Simulation summary

Q: What does LAK on r2SCAN geometries give for an O atom (of a hydroxyl; neighbours Ga at 1.95 Å (which has 5 O), In at 2.14 Å (6 O); H at 0.982 Å; 0.98 Å from the defect) at interstitial H (charge +1; as a hydroxyl; nearest metals Ga at 2.3 Å, Ga at 2.7 Å, In at 2.8 Å, Zn at 2.9 Å and In at 3.0 Å) in melt-quenched amorphous InGaZnO$_{4}$ (quench rate 3 K/ps) (remark: such values missed their lab check; a learned potential made the glass; includes a lasting rearrangement of the glass; the sign means little, as η is near 1)?
A: The ¹⁷O C_Q is -5.77 MHz and the electric field gradient asymmetry parameter is 0.90.